DFT results

| Crystal | Symmetry | Functional | Result |
|---|---|---|---|
| RbNiRhCl6 | #149 | r2SCAN+U+rVV10 | nearest neighbours (Rh–Cl) 2.35 Å; nearest neighbours (Ni–Cl) 2.40 Å; nearest neighbours (Rb–Cl) 3.23 Å |
| Pd2Pt5In | #55 | DFT-r2SCAN | mean Bader charge (Pd) 0.02 e; mean Bader charge (Pt) -0.22 e; mean Bader charge (In) 1.07 e |